Calculated properties

Compound	Space group	System	Method	Calculated E$_g$^dir [eV]
Ba2InO3Br	P4/nmm	(100) surface, 4.2 Å film	N12-SX	2.822
InNbO4	C2/m	(001) surface, 13.3 Å film	DFT-HSE06	4.857